formula & theory & remark & segregation energy referenced to the identical defect in bulk IrAl (negative values favor segregation) [eV] \\
\hline
in-plane migration of the substitutional Zr plus Al-site vacancy pair along the Σ3 (111)[1$\bar{1}$0] symmetric tilt boundary of IrAl with the CsCl structure & DFT (PBEsol) & not checked against measurements & -0.50 \\